First-principles data

Crystal  Space group  Method  Result
GeTiZr  P-62m  r2SCAN meta-GGA  orbital-resolved DOS at E$_F$ for Zr 4d (eV⁻¹ per Zr atom) 0.62; orbital-resolved DOS at E$_F$ for Ti 3d (eV⁻¹ per Ti atom) 0.85; orbital-resolved DOS at E$_F$ for Ge 4s (eV⁻¹ per Ge atom) 0.008; orbital-resolved DOS at E$_F$ for Ge 4p (eV⁻¹ per Ge atom) 0.085
Ba3TiSn2O9  P-3m1  r2SCAN shifted to the HSE06 gap  direct absorption onset at α = 1 μm⁻¹ 4.64 eV; calculated onset–gap separation (E$_{onset}$ − E$_{gap}$) 0.31 eV; direct absorption onset at α = 10 μm⁻¹ 4.81 eV; coefficient of direct absorption for 589 nm light 0.00 per μm; ideal solar conversion efficiency of a 0.5 micron thick PV cell without phonon-assisted absorption 0.0 %
PdPt$_2$Sr$_2$  Immm  r2SCAN meta-GGA  resistivity × MFP, worst axis 47.8 ×10⁻¹⁶ Ω m²
C$_{20}$H$_{16}$Cd$_2$N$_{10}$O$_{16}$  P-1  r2SCAN+rVV10  N 2p PDOS per atom integrated over occupied states 2.8; normalized first moment of the occupied N 2p projected density of states about the VBM -5.55 eV; H 1s PDOS per atom integrated over occupied states 0.6; normalized first moment of the occupied H 1s projected density of states about the VBM -6.37 eV